DFT results

DFT (r2SCAN) gives hexagonal B₂CaCsNa₂Pt₆ [P6/mmm, #191] a density of 10.69 g cm⁻³, an energy relative to competing phases of 59 meV/atom, a cohesive energy of the solid of 4.81 eV per atom and a total density of states (TDOS) at E_F of 0.31 per eV per atom.
r2SCAN+rVV10 gives SnH6C2P2O6 [R-3] a density of 2.50 g cm⁻³, an energy relative to competing phases of -7 meV/atom and a cohesive energy of the solid of 4.63 eV per atom.
DFT (r2SCAN) gives orthorhombic AlGe₂Mg₂P₅ [C222₁, #20] a density of 2.87 g cm⁻³, an energy relative to competing phases of 14 meV/atom and a cohesive energy of the solid of 3.63 eV per atom.
DFT (r2SCAN) predicts that cubic AlNi₆Zn [Fm3̄m, #225] has a density of 8.38 g cm⁻³, a cohesive energy of the solid of 4.38 eV per atom and a total density of states (TDOS) at E_F of 0.556 per eV per atom.
DFT (r2SCAN) predicts that monoclinic Hf₂Sn [C2/m, #12] has a density of 11.98 g cm⁻³, an energy relative to competing phases of 26 meV/atom, a cohesive energy of the solid of 5.69 eV per atom and a total density of states (TDOS) at E_F of 0.49 per eV per atom.
DFT (r2SCAN) predicts that tetragonal Nb₄SbSi₂Ti [I4/mcm, #140] has a density of 7.35 g cm⁻³, a cohesive energy of the solid of 5.97 eV per atom and a total density of states (TDOS) at E_F of 0.455 per eV per atom.
DFT (r2SCAN) predicts that orthorhombic Ce₂O₅Sr₂ [Cmcm, #63] has a density of 5.82 g cm⁻³, an energy relative to competing phases of 36 meV/atom and a cohesive energy of the solid of 6.18 eV per atom.
DFT (r2SCAN) predicts that monoclinic La₂N₂S [C2/c, #15] has a density of 5.86 g cm⁻³, an energy relative to competing phases of -45 meV/atom and a cohesive energy of the solid of 5.87 eV per atom.
rev-vdW-DF2 predicts that orthorhombic GaO₄SmSr [Pna2₁, #33] has a density of 6.71 g cm⁻³ and an energy relative to competing phases of 36 meV/atom.
DFT (r2SCAN) gives cubic perovskite BaO₃Zr a density of 6.18 g cm⁻³, an energy relative to competing phases of -52 meV/atom and a cohesive energy of the solid of 6.85 eV per atom. Experimentally, BaO3Zr (Pm-3m) has a density of 6.26 g/cm³ (cubic, theoretical density).
DFT (r2SCAN) predicts that tetragonal Al₃Cu [P4/mmm, #123] has a density of 4.11 g cm⁻³, an energy relative to competing phases of 64 meV/atom, a cohesive energy of the solid of 3.76 eV per atom and a total density of states (TDOS) at E_F of 0.29 per eV per atom.
r2SCAN+rVV10 gives trigonal H₂OZn [P3m1, #156] a density of 3.50 g cm⁻³, an energy relative to competing phases of 91 meV/atom and a cohesive energy of the solid of 3.04 eV per atom.
r2SCAN+D4 predicts that monoclinic Mo₃Nb₂Te₁₀ [C2/m, #12] has a density of 7.37 g cm⁻³, an energy relative to competing phases of 31 meV/atom and a total density of states (TDOS) at E_F of 0.31 per eV per atom.
DFT (r2SCAN) predicts that tetragonal Nb₃Si₂ [P4/mbm, #127] has a density of 7.01 g cm⁻³, an energy relative to competing phases of 16 meV/atom, a cohesive energy of the solid of 6.43 eV per atom and a total density of states (TDOS) at E_F of 0.66 per eV per atom.
DFT (r2SCAN) gives cubic GeNi₄Si₇ [P4̄3m, #215] a density of 5.25 g cm⁻³, an energy relative to competing phases of 36 meV/atom, a cohesive energy of the solid of 4.90 eV per atom and a total density of states (TDOS) at E_F of 0.29 per eV per atom.
DFT (r2SCAN) gives tetragonal O₂Zr a density of 6.03 g cm⁻³, an energy relative to competing phases of 27 meV/atom and a cohesive energy of the solid of 7.51 eV per atom. Experimentally, it has a density of 6.1 g/cm³ (tetragonal, theoretical density). Experimentally, O2Zr (phase not stated) has a cohesive energy of 7.573 eV per atom (heats of formation).
DFT (r2SCAN) predicts that triclinic GaLiN₂Sr [P1̄, #2] has a density of 4.90 g cm⁻³, an energy relative to competing phases of 18 meV/atom and a cohesive energy of the solid of 3.88 eV per atom. When GaLiN2Sr (monoclinic) is measured, the density is 4.914 g/cm³ (173 K, calculated from X-ray cell).
r2SCAN+rVV10 gives hexagonal As₇Ir₆Li₆Na₂ [P6̄, #174] a density of 8.94 g cm⁻³, an energy relative to competing phases of 110 meV/atom, a cohesive energy of the solid of 4.21 eV per atom and a total density of states (TDOS) at E_F of 0.37 per eV per atom.
r2SCAN+rVV10 gives hexagonal BeF₂SiSr₂ [P6₃/mmc, #194] a density of 3.70 g cm⁻³, an energy relative to competing phases of 64 meV/atom and a cohesive energy of the solid of 4.67 eV per atom.
DFT (r2SCAN) gives KNi2Si2F [I4/mmm] a density of 3.93 g cm⁻³, an energy relative to competing phases of 480 meV/atom, a cohesive energy of the solid of 4.21 eV per atom and a total density of states (TDOS) at E_F of 0.37 per eV per atom.
DFT (r2SCAN) gives monoclinic B₁₂H₁₂Zn [C2/c, #15] a density of 1.31 g cm⁻³, an energy relative to competing phases of -82 meV/atom and a cohesive energy of the solid of 4.33 eV per atom.
r2SCAN+rVV10 predicts that cubic Bi₄GaIn₃ [P4̄3m, #215] has a density of 8.02 g cm⁻³, an energy relative to competing phases of 85 meV/atom, a cohesive energy of the solid of 2.59 eV per atom and a total density of states (TDOS) at E_F of 0.55 per eV per atom.
DFT (r2SCAN) gives CaFe2AsN [Cmcm] a density of 5.56 g cm⁻³, an energy relative to competing phases of -26 meV/atom, a cohesive energy of the solid of 4.49 eV per atom and a total density of states (TDOS) at E_F of 0.06 per eV per atom.
PBE0 gives monoclinic Hf₇O₃₂Sr₁₆Te [Pm, #6] (non-spin-polarized) a density of 6.35 g cm⁻³.